{"formula": "P21/c-phase Hf0.5Zr0.5O2 with 6.25% of the cation sites taken by Sc and 3.12% of the anion sites taken by H", "case": "relaxed lattice parameters and positions (zero stress), one Hf15Zr15Sc2O62H2 SQS, no configurational averaging", "xc": "LDA", "remark": "not checked against measurements", "mean optical permittivity": 5.13}
{"formula": "polar orthorhombic HfO2 (space group Pca2_1) with 6.25% of the cations replaced by Sr and 12.5% by Nb", "case": "relaxed lattice parameters and positions (zero stress), one Hf26Nb4Sr2O64 SQS, no configurational averaging", "xc": "r2SCAN", "remark": "not checked against measurements", "mean optical permittivity": 4.86}
{"formula": "ZrO2 in the tetragonal P42/nmc phase with 6.25% magnesium and 12.5% tantalum substitution on the cation sublattice", "case": "relaxed lattice parameters and positions (zero stress), one Zr26Ta4Mg2O64 SQS, no configurational averaging", "xc": "r2SCAN", "remark": "not checked against measurements; the tetragonal cell is distorted, and is tetragonal only on average", "mean optical permittivity": 5.03}
{"formula": "tetragonal (P42/nmc) Hf0.75Zr0.25O2 with Ti on 3.12% of the cation sites", "case": "stress-free, one quasi-random Hf23Zr8TiO64 cell", "xc": "HSE06", "remark": "not checked against measurements", "mean optical permittivity": 4.56}
{"formula": "Sr-W co-doped m-Hf0.5Zr0.5O2 (P21/c), 6.25 cat% Sr and 6.25 cat% W", "case": "relaxed lattice parameters and positions (zero stress), one Hf14Zr14Sr2W2O64 SQS, no configurational averaging", "xc": "HSE06", "remark": "not checked against measurements", "mean optical permittivity": 4.43}
{"formula": "polar orthorhombic (Pca21) ZrO2 with Ge on 3.12% of the cation sites and Ce on 3.12% of the cation sites", "case": "stress-free, one quasi-random Zr30GeCeO64 cell", "xc": "r2SCAN+rVV10", "remark": "not checked against measurements", "mean optical permittivity": 5.10}
{"formula": "polar orthorhombic Hf0.5Zr0.5O2 (space group Pca2_1) with 6.25% of the cations replaced by Y and 6.25% by P", "case": "relaxed lattice parameters and positions (zero stress), one Hf14Zr14Y2P2O64 SQS, no configurational averaging", "xc": "LDA", "remark": "not checked against measurements", "mean optical permittivity": 5.11}
{"formula": "vacancy-compensated Na-doped Pca2₁ ZrO2, Na on 6.25% of cation sites and vacancies on 4.69% of O sites", "case": "relaxed lattice parameters and positions (zero stress), one Zr30Na2O61 SQS, no configurational averaging", "xc": "PBEsol", "remark": "not checked against measurements", "mean optical permittivity": 5.27}
{"formula": "P21/c Hf0.5Zr0.5O2 with N and F substituting for 3.12% and 3.12% of the anions respectively", "case": "relaxed lattice parameters and positions (zero stress), one Hf16Zr16O60N2F2 SQS, no configurational averaging", "xc": "HSE06", "remark": "not checked against measurements", "mean optical permittivity": 4.42}
{"formula": "tetragonal (P42/nmc) HfO2 with Gd on 12.5% of the cation sites and F on 6.25% of the anion sites", "case": "stress-free, one quasi-random Hf28Gd4O60F4 cell", "xc": "PBEsol", "remark": "not checked against measurements; the tetragonal cell is distorted, and is tetragonal only on average", "mean optical permittivity": 4.94}
{"formula": "O-deficient, C-doped monoclinic ZrO2 (P21/c), 1.56% of anion sites holding C and 1.56% of O sites empty for charge neutrality", "case": "fully relaxed Zr32CO62 supercell", "xc": "PBEsol", "remark": "not checked against measurements", "mean optical permittivity": 5.44}
{"formula": "polar orthorhombic (Pca21) HfO2 with Sc on 3.12% of the cation sites and P on 3.12% of the cation sites", "case": "stress-free, one quasi-random Hf30ScPO64 cell", "xc": "PBEsol", "remark": "not checked against measurements", "mean optical permittivity": 5.06}